DFT results

When the reaction Mo(cht)(CO)3 → Mo(cht)(CO)2* + CO* (Mo(cht)(CO)3 = tricarbonyl(cycloheptatriene)molybdenum) at a full inhibitor layer of pyridine (bound by pyridine → C5H4N* + ½ H2; 4.6 per nm²), less one molecule per cell, on bare Mo(110) (1.54 nm² cell) is calculated with optB88-vdW//r2SCAN+rVV10 (remark: not checked against measurements; from a constrained structure, not a true saddle; the inhibitors move aside, over an unknown barrier; the top may be a constrained point on the way into the layer), the transition-state energy relative to the separated reactants is 0.75 eV and the change in transition-state energy on inhibition, inhibited minus uninhibited, most favourable site on each surface is 5.39 eV. When the Kr + La system (two neutral atoms in free space) (lowest-lying state found, central collision (b = 0), energy in the centre-of-mass frame) is calculated with scalar-relativistic LDA (remark: not checked against measurements), the distance of closest approach at 1000 eV is 0.693 Å and the distance of closest approach at 3000 eV is 0.4897 Å. When an In atom (neighbours O at 2.06, 2.19, 2.24 and 2.32 Å; H at 1.73 Å; nearest metal Zn at 2.94 Å; 1.73 Å from the defect) at an O vacancy holding one H (charge +1; as H on metal; the missing O was bonded to 3 Ga and 1 Zn; nearest metals Ga at 2.1 Å, Zn at 2.2 Å, Ga at 2.4 Å, Ga at 2.5 Å and Ga at 3.1 Å) in reduced-density amorphous InGaZnO$_{4}$ (ρ = 5.53 g cm⁻³) is calculated with DFT-r2SCAN (remark: such values missed their lab check, which had only other elements; a learned potential made the glass; the structure isn't a minimum in HSE06), the C_Q(¹¹⁵In) is -315 MHz and the quadrupole asymmetry parameter η is 0.60. We ran CCSD(T)//ωB97X-D3(BJ) on the gas-phase dissociative ionization e⁻ + TaO2(OH) → TaO2 + OH⁺ + 2 e⁻ (remark: not checked against measurements) and found that its thermochemical onset at 0 K is 17.84 eV. We ran r2SCAN on r2SCAN+rVV10 geometries on the reaction Si-CH3 + NH3 → Si-NH2 + CH4 of one molecule with one Si-CH3 bond in a-SiCN:H with 39 at.% H (modeled as Si$_{36}$N$_{22}$C$_{28}$H$_{54}$) (single site chosen for a low-energy product: bond length 1.85 Å, Si under attack with 2 N and 2 C neighbors, departing C with 3 H and 1 Si neighbors and angles to the bond of 108°, 110° and 114°) (remark: not checked against measurements; the glass is a bond-switching model) and found that its pre-reaction complex (PRC) formation energy from the free gas molecule and the empty glass host is -0.10 eV. We ran optB86b-vdW on r2SCAN geometries on Pt solute in AlRu in Pm$\bar{3}$m (rich conditions defined by equilibrium with the elemental solids or by vacancy formation energies falling to zero, other intermetallic or compound phases disregarded) (remark: the same calculation in r2SCAN missed its lab check; this route is in doubt) and found that its activation energy for Al-vacancy-mediated diffusion at equilibrium under Ru-rich conditions, referenced to the most stable site is 7.18 eV and its equilibrium activation energy Q for diffusion via Al vacancies in the Al-rich limit, measured from its lowest-energy site is 10.95 eV. We ran LAK + Boltzmann transport with a constant mean free path on GeMgNi in Pnma (r2SCAN cell and atomic positions, with c > a > b) (remark: not checked against measurements) and found that its three-axis-averaged transverse orbital Δρ/ρ(0) at Bℓ = 100 T nm (ℓ the mean free path) is 1.8 %, its three-axis-averaged transverse orbital Δρ/ρ(0) at Bℓ = 1000 T nm (ℓ the mean free path) is 40 %, its longitudinal orbital magnetoresistance Δρ/ρ at Bℓ = 100 T nm, averaged over three axes is 0.95 % and its longitudinal orbital magnetoresistance Δρ/ρ at Bℓ = 1000 T nm, averaged over three axes is 17 %. When gaseous Ni(vtms)(CO)2 (name: dicarbonyl(vinyltrimethylsilane)nickel) is calculated with B2GP-PLYP-D3(BJ)//ωB97X-D3(BJ) (remark: not checked against measurements), the vertical EA is -0.02 eV, the adiabatic electron affinity (EA_a) is 0.30 eV and the vertical detachment energy (VDE) of the anion is 0.55 eV. When the gas-phase reaction Sn(tBu)(NMe2)3 + HF → Sn(tBu)F(NMe2)2 + HNMe2 is calculated with PBE0-D3(BJ) (remark: not checked against measurements), the enthalpy of reaction at 298 K is -72.2 kJ mol⁻¹ and the reaction entropy at 298 K and 1 bar is 43 J/(mol K). We ran r2SCAN+rVV10//rev-vdW-DF2 on dmbd adsorbed on Ru(10-15) (dmbd: 2,3-dimethylbutadiene) (remark: the same calculation in rev-vdW-DF2 missed its lab check on binding energies) and found that its free energy of adsorption with harmonic vibrational contributions at 200 °C and 10 Pa is -2.25 eV, its free energy of adsorption with harmonic vibrational contributions at 300 °C and 10 Pa is -1.97 eV and its free energy of adsorption with harmonic vibrational contributions at 400 °C and 10 Pa is -1.69 eV. We ran DD-PBE0 on O interstitial in amorphous In-Ga-O (In:Ga = 1:2) (site-averaged, Fermi level at the conduction band minimum (n-type limit), ½O$_{2}$ reference) (remark: a learned potential made the glass; not checked against measurements, and a related check on crystals missed) and found that its E$_{f}$ (q = 0) is 1.03 eV and its E$_{f}$ (q = -2) is -2.27 eV. We ran RPBE//rev-vdW-DF2 on dissociation of adsorbed W(CH$_{3}$) into W(CH$_{2}$)* and H* on Si-terminated t-WSi$_{2}$(112) (tetragonal) (remark: the barrier may be too low, as DFT didn't follow the whole path) and found that its forward activation barrier from the adsorbed reactant is 0.91 eV. We ran r2SCAN+rVV10 on the reaction AlCl* + F* + SiCl4(g) → AlCl2* + SiFCl3(g) at a top Al atom (originally bonded to 4 F and 2 O) on AlOF in the amorphous phase (1.39 nm² cell of a rebuilt version of the surface) (remark: not checked against measurements; a state may be metastable; one site of one small amorphous model) and found that its ΔE of ligand uptake is -0.08 eV. We ran r2SCAN+rVV10 on the reaction MoOCl3* + H2 → MoHOCl2* + HCl on amorphous HfO2 with 6.7 OH per nm², carrying the product of MoOCl4 → MoOCl3* + Cl* (1.19 nm² cell) (remark: one patch of a glass that a learned potential made; the precursor's own reaction is doubtful; the reference surface relaxed to a lower form) and found that its atoms-in-molecules (AIM) charge of the reacting Mo atom at the transition state is 2.47 e and its atoms-in-molecules (AIM) charge of the reacting Cl atom at the transition state is -0.58 e. We ran r2SCAN+rVV10//rev-vdW-DF2 on the reaction Rh(C2H4)2Cp(g) + 49/2 O3(g) → Rh(s) + 9 CO2(g) + 49/2 O2(g) + 13/2 H2O(g) (remark: this method missed its lab check, putting depositions too far uphill) and found that its E$_{elec}$(products) − E$_{elec}$(reactants) is -95.67 eV, its reaction free energy ΔG(T = 200 °C, p$_{i}$ = 1 bar for each gas) is -105.13 eV, its reaction free energy ΔG(T = 300 °C, p$_{i}$ = 1 bar for each gas) is -107.20 eV and its reaction free energy ΔG(T = 400 °C, p$_{i}$ = 1 bar for each gas) is -109.22 eV. We ran RPBE on rescaled r2SCAN geometries on interstitial P (P$_{i}$) diffusion in Al$_{2}$Cu in I4/mcm (remark: not checked against measurements) and found that its [001] migration barrier ΔE$_{mig}$ without zero-point vibrational energy (ZPVE) is 0.38 eV and its migration energy E$_{m}$ along [001] including r2SCAN ZPE is 0.36 eV. We ran r2SCAN+rVV10 on the reaction N-Hf(NH2)(NEtMe)2* + NH3 → N-Hf(NH2)2(NEtMe)* + HNEtMe (co-reactant's ligand exchange; following N-H* + Hf(NEtMe)4 → N-Hf(NEtMe)3* + HNEtMe and then N-Hf(NEtMe)3* + NH3 → N-Hf(NH2)(NEtMe)2* + HNEtMe; the grafted Hf is bonded to one NH and one NH2 of the surface) on β-Si$_{3}$N$_{4}$(0001) with mixed NH$_{2}$ (6.0 per nm²) and NH (6.0 per nm²) termination (1.50 nm² supercell) and found that its transition-state interatomic distance of the H–N bond made in the reaction is 1.29 Å, its transition-state interatomic distance of the Hf–N bond made in the reaction is 2.35 Å, its transition-state interatomic distance of the N–H bond broken in the reaction is 1.32 Å, its transition-state interatomic distance of the Hf–N bond broken in the reaction is 2.24 Å and its lower bound on the imaginary frequency of the transition state is 1172 cm^-1. When the A-type step on the (111) surface of Al in Fm$\bar{3}$m (vicinal (335), 9.0 Å terraces, step height 1 ML, no reconstruction, avg. over Al sites with CN = 9 for r$_{cut}$ = 3.41 Å) is calculated with DFT-PBEsol, the outward displacement from the bulk position normal to the vicinal surface is 0.00 Å and the average change from bulk in the lengths of bonds to neighboring atoms is -0.5 %. We ran ωB97X-D3(BJ) on gaseous RuH2(CO)2 (name: dicarbonyldihydridoruthenium) and found that its Ru Hirshfeld charge is 0.25 e, its Hirshfeld atomic charge of each H is -0.07 e and its charge per CO ligand (Hirshfeld) is -0.06 e. We ran transition-state theory on r2SCAN+rVV10 on MoCl5 adsorbed on a full inhibitor layer of 1,2,4-triazole (bound by triazole → C2H3N3*; 2.7 per nm²) on W(110) (clean surface) (surface cell area 1.48 nm²) (remark: not checked against measurements; the inhibitors move aside, over an unknown barrier; with estimated vibrations) and found that its activation energy of non-dissociative desorption at 400 °C (Arrhenius) is 2.52 eV, its log10 of the attempt frequency for molecular desorption in s⁻¹ at 400 °C is 18.7, its log10(k$_{des}$/s⁻¹) for molecular desorption at 250 °C is -5.6, its log10(k$_{des}$/s⁻¹) for molecular desorption at 400 °C is -0.2 and its log10(k$_{des}$/s⁻¹) for molecular desorption at 550 °C is 3.3. When lone Re atom on a substrate-free pristine GaS single layer is calculated with rev-vdW-DF2 on r2SCAN+rVV10 geometries (remark: not checked against measurements; may not be converged; a trap on the path costs more to leave; the highest hop lies on one face, not in the crossing), the trans-sheet penetration energy barrier measured from the as-landed position is 0.09 eV. We ran RPBE//rev-vdW-DF2 on CH3C(O)CHCCHC adsorbed on Ir(111) (remark: the same calculation in rev-vdW-DF2 missed its lab check) and found that its E$_{form}$ (ref. CH$_{4}$(g), H$_{2}$O(g), H$_{2}$(g)) is 7.93 eV. We ran DFT (LDA) on wurtzite AlN in which Mg replaces 12.5% of the cations and 4.17% of the N sites are left vacant for charge compensation (unstressed single-domain crystal, disorder represented by a single Al$_{42}$Mg$_{6}$N$_{46}$ quasirandom cell) (remark: the same calculation in r2SCAN+rVV10 missed its lab check) and found that its piezoelectric charge constant d33 is 9.1 pm/V, its piezoelectric charge constant d31 is -3.5 pm/V, its piezoelectric charge constant d15 is -4.1 pm/V and its thin-film piezoelectric coefficient d33,f along c, substrate-clamped is 6.42 pm/V. We ran DFT-r2SCAN on a H interstitial defect complexed with a Sr-for-Zr substitution in monoclinic O$_{2}$Zr in P2$_{1}$/c (charge -1, C1 symmetry, atom: the defect's H, with 1 O and 2 Zr as neighbours) (remark: the structure may be metastable in r2SCAN) and found that its maximum eigenvalue of the atom's 3×3 on-site Hessian block (all other atoms frozen) is 41.4 eV/Å², its self-force constant along the middle principal axis with the rest of the lattice frozen is 4.36 eV/Å², its lowest eigenvalue of the single-atom Hessian (all other atoms frozen) is 1.07 eV/Å² and its harmonic zero-point energy difference (H minus D) is 88 meV. When a Ge-for-Si substitution in HfO$_{4}$Si in I4$_{1}$/amd is calculated with DFT-r2SCAN, the Bader charge on Ge for defect charge state q = 0 is 2.49 e and the Bader charge on Ge for defect charge state q = -2 is 1.37 e. We ran LAK with a full core hole on r2SCAN geometries on an O atom (neighbours Zn at 1.97 Å (which has 4 O), Zn at 2.00 Å (4 O), In at 2.03 Å (5 O); 2.81 Å from the defect) at an O vacancy (charge 0; the missing O was bonded to 1 In, 2 Ga and 1 Zn; nearest metals Ga at 1.6 Å, Ga at 1.7 Å, Zn at 1.8 Å, In at 2.8 Å and Ga at 3.2 Å) in amorphous In-Ga-Zn-O (In:Ga:Zn = 1:3:6) (broadened by 1 eV, energy scale aligned to the experimental peak of ZnO) (remark: not checked against measurements; a learned potential made the glass) and found that its σ$_{peak}$ (O K-edge absorption, 1st of 3 peaks) is 0.97 Mb, its oxygen K-edge photoabsorption cross section at peak 2 of 3 is 0.63 Mb and its peak absorption cross section σ$_{peak}$ at the oxygen K edge (3rd peak out of 3) is 0.70 Mb. When the etch step (*O)3SiF + HF(g) + iPrOH(g) → (*O)2SiF2 + *OH + CH3(CH(CH3)(OH))(g) (HF breaking the Si-O back bond, with iPrOH as the proton's relay) on OH-terminated SiO$_{2}$(101) (α-cristobalite, single silanols, 4.9 OH nm⁻²) (cell area 1.63 nm²) is calculated with r2SCAN+rVV10, the E$_{HOMO}$ − E$_{vac}$ of the slab (after the step, any gaseous product desorbed) is -8.44 eV, the lowest unoccupied energy level of the slab relative to vacuum after the reaction step and removal of any gaseous product is -1.72 eV and the post-reaction outward dipole of the simulation cell minus that of the pre-reaction surface (any gas-phase product excluded) is -0.17 e Å. When the Σ11 (77-1)/(-5-57)[1-10] asymmetric tilt grain boundary in diamond-cubic Si is calculated with DFT-HSE06 (remark: not checked against measurements; a lower structure may exist; may depend on the cell's size), the work of separation per unit area is 2.56 J m-2. We ran HSE06 + Boltzmann transport with a constant mean free path on La$_{2}$Te$_{5}$ in Cmcm (structure optimized with r2SCAN, axes chosen so that b > c > a) (remark: the same calculation in r2SCAN missed its lab check; without dispersion, so weakly bound layers or chains may lie too far apart; the mean Hall coefficient's sign depends on the scattering that is assumed; may not be converged; so anisotropic that a polycrystal's value can lie far from the mean; numerically unsure, as it hardly conducts in one direction) and found that its ordinary Hall coefficient for B ∥ a and ω$_{cτ}$ ≪ 1 at 295 K (R$_{H}$ < 0 for electrons) is -10.7 ×10⁻¹⁰ m³/C, its ordinary Hall coefficient for B ∥ b and ω$_{cτ}$ ≪ 1 at 295 K (R$_{H}$ < 0 for electrons) is 0.090 ×10⁻¹⁰ m³/C, its ordinary weak-field Hall coefficient at 295 K with the field along the c axis (negative for electron-like carriers) is 26.3 ×10⁻¹⁰ m³/C and its orientation-averaged normal Hall coefficient at 295 K (low field, negative for n-type conduction) is 5.23 ×10⁻¹⁰ m³/C. When the K + Mn system (two neutral atoms in free space) (lowest-lying state found, central collision (b = 0), energy in the centre-of-mass frame) is calculated with scalar-relativistic PBE0 (remark: not checked against measurements), the distance of closest approach at 1 eV is 2.449 Å, the distance of closest approach at 3 eV is 1.946 Å, the distance of closest approach at 10 eV is 1.519 Å, the distance of closest approach at 30 eV is 1.218 Å, the distance of closest approach at 100 eV is 0.920 Å and the distance of closest approach at 300 eV is 0.697 Å. We ran LAK on r2SCAN geometries on a Ga atom (bonded to 4 O; 2.80 Å from the defect) at interstitial H (charge +1; as a hydroxyl; nearest metals Zn at 2.4 Å, Zn at 2.5 Å, Zn at 2.5 Å, Zn at 2.6 Å and Zn at 2.6 Å) in amorphous Ga-Zn oxide (Ga:Zn = 1:5) (remark: such values missed their lab check; a learned potential made the glass) and found that its ⁷¹Ga quadrupole coupling constant (C_Q) is 8.9 MHz. We ran transition-state theory on optB88-vdW//r2SCAN+rVV10 on the reaction N-H* + SiMe2(NMe2)2 → N-SiMe2(NMe2)* + HNMe2 (SiMe2(NMe2)2 = bis(dimethylamino)dimethylsilane) on AlN(0001), with NH2 on three in four of the top Al atoms and NH3 on the rest (1.00 nm² cell, gas at 10 Pa) (remark: r2SCAN+rVV10 missed its lab check on sticking probabilities; the polar slab has an unscreened field) and found that its Arrhenius activation energy for reaction from the adsorbed state (250 °C) is 2.52 eV, its common logarithm of the forward reaction rate coefficient (per second, from the adsorbed state) at 250 °C is -15.4 and its base-10 logarithm of the reactive sticking coefficient, 250 °C is -26.8.